Calculated properties

Compound  Space group  Method  Result
CsZnCrTe3  P21/m, No. 11  r2SCAN + spin-orbit coupling  MAE density 0.059 MJ/m³; anisotropy energy E_ani 0.072 meV per magnetic atom
KCuS  Pnma, No. 62  GW (G0W0 from r2SCAN)  theoretical Eg 3.50 eV